Simulation summary

When MgCuPI in R3m is calculated with PBE+D3(BJ), the density of states within about 0.2 eV of the Fermi level is 0.656 states/eV per atom, the mean Fermi velocity is 3.183 10⁵ m/s, the spin polarisation near the Fermi level is -25.30 % and the largest spin moment on one atom is 0.067 μB.
We ran DFT (PBEsol) on InGaNSb in Pmc2₁ (-2% uniaxial strain parallel to [001]) and found that its density of states within about 0.2 eV of the Fermi level is 0.125 states/eV per atom, its energy relative to the unstrained cell is 2.984 meV/atom and its uniaxial stress, positive in tension is -2.243 GPa.
When CuGeO₂ in P4/nmm (at 5 GPa) is calculated with r2SCAN meta-GGA, the density of states within about 0.2 eV of the Fermi level is 0.281 states/eV per atom.
When fluorite IrO₂ in Fm3̄m is calculated with revPBE, the density of states within about 0.2 eV of the Fermi level is 0.459 states/eV per atom and the mean Fermi velocity is 4.695 10⁵ m/s.
We ran DFT (PBE) on TaCrAlC in P6₃mc and found that its density of states within about 0.2 eV of the Fermi level is 0.574 states/eV per atom.
We ran revPBE on TaMoS₄ in P6̄m2 (+2% biaxial strain parallel to (0001)) and found that its density of states within about 0.2 eV of the Fermi level is 0.399 states/eV per atom.
We ran DFT (PBEsol) on Ni3In2Bi2 in C2/m and found that its density of states within about 0.2 eV of the Fermi level is 0.504 states/eV per atom.
When NbTiC₂ in P4/mmm is calculated with r²SCAN+SOC, the density of states within about 0.2 eV of the Fermi level is 0.309 states/eV per atom and the mean Fermi velocity is 6.697 10⁵ m/s.
When Fe₂Co₂N in P4/mmm is calculated with r2SCAN meta-GGA, the density of states within about 0.2 eV of the Fermi level is 0.703 states/eV per atom, the spin polarisation near the Fermi level is -70.74 % and the largest spin moment on one atom is 2.760 μB.
We ran revTPSS on MnFePtNi in P4mm and found that its density of states within about 0.2 eV of the Fermi level is 0.650 states/eV per atom, its mean Fermi velocity is 4.056 10⁵ m/s, its spin polarisation near the Fermi level is -43.37 % and its largest spin moment on one atom is 3.549 μB.
We ran revPBE on Fe4Pd in I4/mmm and found that its density of states within about 0.2 eV of the Fermi level is 0.863 states/eV per atom, its spin polarisation near the Fermi level is -69.04 % and its largest spin moment on one atom is 2.904 μB.
We ran DFT (PBE) on Ba₂HfTaO₆ in P4/mmm (under uniaxial strain of -3.6% in the [001] direction, other dimensions fixed) (remark: doubtful: the k-mesh, or the interpolation on it, may be too coarse) and found that its density of states within about 0.2 eV of the Fermi level is 0.188 states/eV per atom.